| formula | system | theory | remark | result |
|---|---|---|---|---|
| bare Mo(110) slab | reaction Mo(NtBu)2(NMe2)2 → Mo(NtBu)2(NMe2)* + NMe2* (Mo(NtBu)2(NMe2)2 = bis(tert-butylimido)bis(dimethylamido)molybdenum) at a full inhibitor layer of bis(dimethylamino)dimethylsilane (bound by SiMe2(NMe2)2 → SiC6H17N2* + ½ H2; 2.0 per nm²), 1.54 nm² cell, gas at 10 Pa | transition-state theory on r2SCAN+rVV10 | not checked against measurements; a higher saddle may lie on the way; an unconfirmed saddle; the inhibitors move aside, over an unknown barrier; with estimated vibrations | log10(ν / s⁻¹) of the reaction out of the adsorbed state at 250 °C 8.5; log10 k_fwd (k_fwd in s⁻¹, adsorbed reactant) at 250 °C -23.1 |
| bare W(110) slab | reaction [C2H5O]* + Ru(tmm)(CO)3 → [C2H5O]Ru(tmm)(CO)2* + CO (Ru(tmm)(CO)3 = tricarbonyl(trimethylenemethane)ruthenium) at a full inhibitor layer of ethanol (bound by EtOH → C2H5O* + ½ H2; 6.7 per nm²), 1.48 nm² cell, gas at 10 Pa | transition-state theory on r2SCAN+rVV10 | not checked against measurements; from a constrained structure, not a true saddle; with estimated vibrations | log10(ν / s⁻¹) of the reaction out of the adsorbed state at 250 °C 9.8; log10 k_fwd (k_fwd in s⁻¹, adsorbed reactant) at 250 °C -40.2 |
| amorphous SiO2 film surface with an areal OH density of 4.1/nm² | reaction [C5H9O2]* + MoO2Cl2 → Cl* + [C5H9O2]MoO2Cl at a full inhibitor layer of pivalic acid (bound by tBuCOOH + OH* → C5H9O2* + H2O; 2.8 per nm²), 1.45 nm² cell, gas at 10 Pa | transition-state theory on r2SCAN+rVV10 | not checked against measurements; one patch of a glass that a learned potential made; the slab has a lower form; with estimated vibrations | log10(ν / s⁻¹) of the reaction out of the adsorbed state at 400 °C 13.2; log10 k_fwd (k_fwd in s⁻¹, adsorbed reactant) at 400 °C -0.1 |
| Cu native-oxide surrogate, Cu2O(100) with 5.6 bridging OH per square nanometer | reaction Ru(dmpd)2 → C14H21Ru* + H* (by C-H scission; Ru(dmpd)2 = bis(2,4-dimethylpentadienyl)ruthenium), 1.43 nm² cell, gas at 10 Pa | transition-state theory on r2SCAN+rVV10 | this method missed its lab check on sticking probabilities; with estimated vibrations | log10(ν / s⁻¹) of the reaction out of the adsorbed state at 250 °C 13.2; log10 k_fwd (k_fwd in s⁻¹, adsorbed reactant) at 250 °C 0.2 |
| 2×1-reconstructed Si(100) with both atoms of each dimer terminated by one H apiece | reaction Si2H6 → SiH2(SiH3)* + H* (opening one of the surface's Si-Si bonds), 1.18 nm² cell, gas at 10 Pa | transition-state theory on r2SCAN+rVV10 | this method missed its lab check on sticking probabilities; with estimated vibrations | log10(ν / s⁻¹) of the reaction out of the adsorbed state at 250 °C 12.9; log10 k_fwd (k_fwd in s⁻¹, adsorbed reactant) at 250 °C -8.9 |
| bare Cu(111) | reaction SiPh(OMe)3 → SiPh(OMe)2* + OMe* (SiPh(OMe)3 = trimethoxy(phenyl)silane), 1.48 nm² cell, gas at 10 Pa | transition-state theory on r2SCAN+rVV10 | this method missed its lab check on sticking probabilities | log10(ν / s⁻¹) of the reaction out of the adsorbed state at 250 °C 12.1; log10 k_fwd (k_fwd in s⁻¹, adsorbed reactant) at 250 °C 1.2 |
| amorphous Al2O3 with 7.2 OH per nm² | reaction SiMe(NMe2)3 → SiMe(NMe2)2* + NMe2* (SiMe(NMe2)3 = tris(dimethylamino)(methyl)silane), 1.11 nm² cell, gas at 10 Pa | transition-state theory on r2SCAN+rVV10 | this method missed its lab check on sticking probabilities; a lower path may exist; one patch of a glass that a learned potential made; the slab has a lower form; with estimated vibrations | log10(ν / s⁻¹) of the reaction out of the adsorbed state at 250 °C 11.7; log10 k_fwd (k_fwd in s⁻¹, adsorbed reactant) at 250 °C -4.4 |
| bare TiN(100) surface | reaction [C4H9S]* + TiCl4 → Cl* + [C4H9S]TiCl3* at a full inhibitor layer of butanethiol (bound by BuSH → C4H9S* + ½ H2; 5.6 per nm²), 1.78 nm² cell, gas at 10 Pa | transition-state theory on r2SCAN+rVV10 | not checked against measurements; a higher saddle may lie on the way; from a constrained structure, not a true saddle; the reference layer relaxed to a lower form; the top may be a constrained point on the way into the layer; with estimated vibrations | log10(ν / s⁻¹) of the reaction out of the adsorbed state at 250 °C 12.0; log10 k_fwd (k_fwd in s⁻¹, adsorbed reactant) at 250 °C -14.5 |